First-principles data

* N2NbZr in P4/mmm, #123: DFT-LDA (remark: doubtful: it includes the strain energy of another functional's geometry) energy of mixing from ZrN and NbN in the Fm-3m structure 3.834 meV/atom